First-principles data

Q: What does r2SCAN+rVV10 give for Mg-doped Pbcn HfO2 with 3.12% of the cation sites substituted, charge-compensating vacancies on 1.56% of the O sites and additional uncompensated vacancies on 1.56% of the O sites (stress-free, one quasi-random Hf31MgO62 cell)?
A: The average QTAIM atomic charge of Mg is 1.76 e, the average QTAIM atomic charge of Hf is 2.69 e and the average QTAIM atomic charge of O is -1.38 e.